First-principles data

With DFT (PBEsol), we obtain for SrYRu2Si2 [P4mm, tetragonal] (on the lattice of LaYRu2Si2) a resistivity ρ at 300 K of 65.5 μΩ·cm.

With DFT (PBEsol), we obtain for BaGeAs [P-6m2, hexagonal] a resistivity ρ at 300 K of 49.8 μΩ·cm.

Calculations on ZnGe [C2/m, monoclinic] with DFT (PBEsol) yield a resistivity ρ at 300 K of 14.6 μΩ·cm.

With r2SCAN meta-GGA, we obtain for LaRu2Al2B [P4/mmm, tetragonal] a resistivity ρ at 300 K of 28.2 μΩ·cm.

Calculations on V3Mo [Fm-3m, cubic] with DFT (PBEsol) yield a resistivity ρ at 300 K of 14.0 μΩ·cm.

With r2SCAN meta-GGA, we obtain for BaMg2AgSi [I4mm, tetragonal] a resistivity ρ at 300 K of 22.8 μΩ·cm.

With r2SCAN meta-GGA, we obtain for AlB2-type BaGa2 [P6/mmm, hexagonal] a resistivity ρ at 300 K of 87.5 μΩ·cm.

Calculations on HfScCu [I4mm, tetragonal] with r2SCAN meta-GGA (remark: doubtful) yield a resistivity ρ at 300 K of 147.2 μΩ·cm.

With DFT (PBEsol), we obtain for CaScSe2 [P4/mmm] a resistivity ρ at 300 K of 40.3 μΩ·cm.

With DFT (PBEsol), we obtain for TiRu2Al3 [P4/mmm, tetragonal] a resistivity ρ at 300 K of 20.9 μΩ·cm.

With DFT (PBEsol), we obtain for WTa2Mo3 [Cmm2, orthorhombic] a resistivity ρ at 300 K of 6.9 μΩ·cm.

With r2SCAN meta-GGA, we obtain for white tin (Sn) (-1.2% uniaxial strain along [100]) a resistivity ρ at 300 K of 10.9 μΩ·cm. Measurements on unstrained Sn (I41/amd) find a resistivity of 11.4 μΩ cm (293 K).